[r2SCAN meta-GGA] TiN [Fm-3m], under a constant hydrostatic tension of 2 GPa, in tension along [100], other stresses relaxed, stress and strain counted from the hydrostatic state (remark: past the first instability in r2SCAN): Ti-N bond length (most elongated bond of this type) under a tensile strain of 10% = 2.333 Å, Ti-N bond length (most elongated bond of this type) under a tensile strain of 12.5% = 2.386 Å, Ti-N bond length (most elongated bond of this type) under a tensile strain of 15% = 2.439 Å, Ti-N bond length (most elongated bond of this type) under a tensile strain of 17.5% = 2.492 Å